r2SCAN+rVV10 gives a threefold-coordinated Si with two C and one O neighbours near the SiO2/3C-SiC(001) interface (0.8 Å into the 3C-SiC from interface 1, total charge 0, reaction: Si• + HF → Si-F + H) (remark: one path at one site in one model; not checked against measurements) an asymptotic reaction energy (separated reactants to separated products) of 0.28 eV.

LC-ωPBE predicts that a Si_3≡Si• centre near the interface of SiO2 on Si0.75Ge0.25(001) strained to Si (0.8 Å into the Si0.75Ge0.25 from interface 2, total charge 0, reaction: Si• + HCl → Si-Cl + H) (remark: one path at one site in one model; not checked against measurements) has an asymptotic reaction energy (separated reactants to separated products) of 1.13 eV.

LC-ωPBE predicts that a gallium dangling bond back-bonded to three nitrogen atoms near the interface of HfO2 with the (0001) surface of GaN (0.7 Å into the GaN from interface 1, the Ga face, (0001), of GaN against HfO2, total charge 0, reaction: Ga• + HF → Ga-F + H) (remark: one path at one site in one model; not checked against measurements) has an asymptotic reaction energy (separated reactants to separated products) of -0.08 eV.

LC-ωPBE predicts that a Ge dangling bond with two Ge and one Si back-bond near the SiO2/Si0.25Ge0.75(001) interface, the Si0.25Ge0.75 relaxed (0.5 Å into the Si0.25Ge0.75 from interface 2, total charge 0, reaction: Ge• + H2 → Ge-H + H) (remark: one path at one site in one model; the same calculation in HSE06 missed its lab check) has an asymptotic reaction energy (separated reactants to separated products) of 1.19 eV.

HSE06 gives a silicon dangling bond with two silicon back bonds and one oxygen back bond near the interface of aluminum-doped HfO2 on SiO2/Si(001) (0.4 Å into the Si from interface 4, the lower (001) face of Si against SiO2, total charge 0, reaction: Si• + H2 → Si-H + H) (remark: one path at one site in one model; an end point may not be fully relaxed; this method missed its lab check) an asymptotic reaction energy (separated reactants to separated products) of 0.88 eV.

r2SCAN+rVV10 gives a threefold-coordinated As with a dangling bond, bonded to one As, one Ga and one In, near the interface of Al2O3 on the As-terminated In0.5Ga0.5As(001) surface (1.4 Å into the In0.5Ga0.5As from interface 2, the lower As-terminated (001) face of In0.5Ga0.5As against Al2O3, total charge 0, reaction: As• + HCl → As-Cl + H) (remark: one path at one site in one model; not checked against measurements) an asymptotic reaction energy (separated reactants to separated products) of 1.60 eV.

RPBE gives a Ge DB backed by three Ge atoms near the Ge(001)/Al2O3 interface (0.6 Å into the Ge from interface 2, the lower (001) face of Ge against Al2O3, total charge 0, reaction: Ge• + H2 → Ge-H + H) (remark: one path at one site in one model; an end point may not be fully relaxed; not checked against measurements) an asymptotic reaction energy (separated reactants to separated products) of 1.91 eV.

r2SCAN predicts that a •N≡Ga3 center near the Si3N4 interface with polar Al0.25Ga0.75N surfaces (0.9 Å into the Al0.25Ga0.75N from interface 2, the N face, (000-1), of Al0.25Ga0.75N against Si3N4, total charge 0, reaction: N• + H2 → N-H + H) (remark: one path at one site in one model; not checked against measurements) has an asymptotic reaction energy (separated reactants to separated products) of 0.07 eV.